Computed values

formula & case & functional & remark & shortest bond length between an O atom of the adsorbate and an Mo atom of the surface [Å] \\
\hline
SiMe3(OMe) adsorbed on Mo(110), with half a layer of O in threefold hollows (2×1) & adsorbed as the whole molecule, 0.89 per square nanometre & rev-vdW-DF2 & at best metastable, as a reacted form is lower in r2SCAN+rVV10 & 2.50 \\